First-principles data

| formula | symmetry | functional | remark | top zone-centre optical mode [cm⁻¹] |
|---|---|---|---|---|
| AlV<sub>2</sub> | I4/mmm | PBEsol | without LO-TO splitting | 353 |